First-principles data

Calculations on the reaction H2 → H* + H* on pristine Ru(0001) (slab cell with a surface area of 1.01 nm²) with rev-vdW-DF2//r²SCAN+rVV10 (remark: not checked against measurements) yield a reaction energy from the separated reactants to the adsorbed products of -1.17 eV.

With RPBE//rev-vdW-DF2, we obtain for NH₂NH(ads) → NHNH(ads) + H(ads) on the Mo(111) surface (remark: not checked against measurements) a ΔE_r (each adsorbed species calculated separately) of -0.16 eV.